| formula | space group | case | method | remark | result |
|---|---|---|---|---|---|
| adsorbed CH2CHCH2 on the (100) surface of iridium | - | 1.19 nm² cell | rev-vdW-DF2 | - | work function (3.4 per nm²) 4.36 eV; mean Bader charge per adsorbate (3.4 per nm²) -0.24 e; work function (4.2 per nm²) 4.17 eV; mean Bader charge per adsorbate (4.2 per nm²) -0.23 e; work function (5.0 per nm²) 4.22 eV; mean Bader charge per adsorbate (5.0 per nm²) -0.24 e |
| ordered Hf0.5Zr0.5O2 | Pc | tungsten-for-hafnium substitution, polar orthorhombic phase, Hf and Zr in alternate (001) planes, charge -1, spin 3/2, about C1 symmetry, nucleus: O with 1 Hf at 2.03 Å and 2 Zr at 2.03 to 2.14 Å, 2.8 Å from the atom with the most spin | HSE | - | isotropic ¹⁷O hyperfine coupling a -9.98 MHz; axial ¹⁷O hyperfine coupling b (A∥ = a + 2b) -0.99 MHz; net spin on the atom (in its Voronoi cell) 0.040 electrons; net s spin on the atom (in its PAW sphere) 0.003 electrons; net p spin on the atom (in its PAW sphere) 0.010 electrons |
| BPSG (Si28B6P4O75 model, Si:B:P = 14:3:2) | - | reaction P-O + HCl → P-Cl + H-O of one molecule with one P-O bond, at one 1.56 Å bond picked as typical, with the attacked P bonded to 4 O, and the leaving O to 1 P and 1 Si at an angle of 147° to the bond, in the product | r2SCAN+rVV10 | the glass is a bond-switching model | Bader charge of the attacked P 3.57 e; Bader charge of the leaving O -1.48 e; Bader charge of the molecule's Cl -0.60 e; Bader charge of the transferred H 0.65 e |
| O vacancy near the interface of nitrided SiO2 on 4H-SiC(11-20) | - | 2.6 Å into the amorphous SiO2 from interface 1, at a site bonded to 2 Si | TASK | one site in one model; a metastable level in HSE06; its rebonding leaves an atom further out short of a bond; not converged with the cell's size; a charge may be bound only by the small cell; the same calculation in HSE06 missed its lab check | transition level above valence band of 4H-SiC (+2/+1) 0.72 eV |
| Ni (nickel) | - | diffusion of interstitial carbon, path: the lowest for long-range travel | RPBE | this method missed its lab check | migration volume (positive if pressure raises the barrier) 3.1 Å³; slope of the migration barrier with tensile biaxial strain in the (111) plane (minimum over orientations) -96 meV/%; slope of the migration barrier with tensile biaxial strain in the (111) plane (maximum over orientations) -33 meV/%; slope of the migration barrier with tensile strain under uniaxial stress along [100] -10 meV/% |
| cubic diamond (carbon) | - | substitutional calcium atom, neutral | PBEsol (partly with r2SCAN force constants) + T-matrix and Boltzmann transport | the same calculation in r2SCAN missed its lab check; rough, as it's largely extrapolated to long waves; rough, as its electronic state depends on the k-points; the force constants are rough; sensitive to a small gap between the defect's levels | lattice thermal conductivity at 300 K (1e21 defects/cm³) 147 W/(m K) |
| TS2 of water-mediated Si-N bond cleavage in the Si(OH)3-NHSiH3 cluster (silicon nitride model) in aqueous solution | - | 2 further explicit waters, in pure water, associative path; at this point: Si-N breaks | B3LYP-D4/C-PCM | - | Si-N distance (bond to the leaving group) 2.385 Å; magnitude of the imaginary frequency 167 cm-1 |
| hydroxylated monoclinic HfO2(-111), with 2.3 terminal OH and 2.3 bridging OH per nm² | - | band of the O-H stretch of hydrogen-bonded OH bonded to two Hf (the higher in wavenumber of 2 such; one mode per cell) at the reacting site before the step O-H* + O-MoO2Cl* → (O)2MoO2* + HCl (earlier: MoO2Cl2 binds at O-H and loses Cl as HCl), 1.3 nm² cell | rev-vdW-DF2 | other bonds also changed, which the equation doesn't show | mean length of the stretching bonds 0.981 Å |
| amorphous In-Ga-Zn oxide (In:Ga:Zn = 1:3:2) | - | O atom (bonded to 3 Ga and 1 Zn; 2.98 Å from the defect) at an O vacancy holding two H (charge 0; as two H on metals; the missing O was bonded to 1 Ga and 3 Zn; nearest metals Zn at 1.7 Å, Zn at 2.0 Å, Ga at 2.3 Å, Zn at 2.9 Å and Ga at 3.2 Å) | r²SCAN | not checked against measurements; a learned potential made the glass; with the core hole its sign may differ | initial-state O 1s binding-energy shift (relative to its element's mean in the defect-free film) 0.46 eV; initial-state O 1s binding-energy shift (relative to the same atom without the defect) 0.18 eV |
| NbSi2 (niobium disilicide) | P6_222 | Mo in solid solution, rich limits set by the pure elements or spontaneous vacancies, ignoring other compounds | RPBE on r2SCAN geometries | not checked against measurements | equilibrium activation energy of diffusion as an interstitial, from its most stable site (Nb-rich) 4.87 eV; equilibrium activation energy of diffusion as an interstitial, from its most stable site (Si-rich) 6.45 eV |
| SiGe (space group F-43m) doped with Be to 1.5×10²¹ cm⁻³ (6.25% substitution of Ge) | - | ordered alloy, periodic array of neutral dopants, at the undoped r2SCAN lattice | r²SCAN | not checked against measurements | mean linear lattice strain if the cell were freed -0.457 %; linear lattice strain per dopant density -3.12 Å³; calculated change in the band gap from the dopants' lattice strain alone -0.021 eV |
| an O vacancy near the interface of monoclinic ZrO2(001) on amorphous SiO2 | - | 5.9 Å into the monoclinic ZrO2 from interface 2, at a site bonded to 3 Zr | HSE | one site in one model | net spin moment (charge state 0) 0.00 μB; shortest distance across the vacancy, Zr-Zr (charge state 0) 3.33 Å |
| reaction AlCpI2* → AlCpI* + I* on Al/Cu-terminated η2-CuAl(001) (axes b < c < a) | - | - | RPBE//rev-vdW-DF2 | the barrier may be too low, as DFT didn't follow the whole path | energy of the transition state relative to the gas-phase reactant -1.00 eV |
| MoO2Br2 on CH3-precovered (6.5 nm⁻²) Si-terminated tetragonal MoSi2(112) | - | 1.24 nm² cell | rev-vdW-DF2 | this method missed its lab check on clean surfaces; the surface itself rearranges; the layer rearranges into a higher form than its reference, and a lower one may exist; it may split as it lands; the layer has a lower arrangement that the search missed; may include a further rebuilding of the surface | adsorption energy (negative if bound) -1.50 eV |
| interstitial O near the interface of amorphous HfO2 on amorphous InGa3Zn2O8 | - | 1.0 Å into the amorphous InGa3Zn2O8 from interface 2, bonded to 1 Hf + 1 In + 2 O at charge +2, bonded to 2 Hf + 1 In at charge -2 | TASK | one site in one model; the defect moves or rebonds away from this site; not converged with the cell's size; the same calculation in HSE06 missed its lab check | transition level above valence band of amorphous InGa3Zn2O8 (0/-2) 1.31 eV |
| aq. reaction producing H2SO4 + GeH2(OH)(OSiH3) from S(O)2(OH)(OOH) + GeH2(OH)(SiH3) | - | undissociated molecules at 1 mol/L in pure water, no explicit solvent | PBE0-D3(BJ)/SMD//B3LYP-D4 | checked against only a few measurements | Gibbs energy of reaction at 25 °C -452.0 kJ/mol |